Calculated properties

Calculations on Pa3LiO8 [I4/mmm, No. 139] with DFT-r2SCAN yield a calculated minimum direct energy gap of 2.95 eV.

With DFT-HSE06, we obtain for Hf3SnO18As4 [Cm, No. 8] a calculated minimum direct energy gap of 5.12 eV and a calculated fundamental gap including spin–orbit effects of 5.07 eV.

Calculations on Mn2La2Ca2O9 [P321, No. 150] with DFT-HSE06 yield a calculated minimum direct energy gap of 4.19 eV and a density of 5.24 g/cm^3.

With DFT-HSE06, we obtain for CaSrBaLi4Si2N6 [P1, No. 1] a calculated minimum direct energy gap of 3.37 eV and a calculated fundamental gap including spin–orbit effects of 3.31 eV.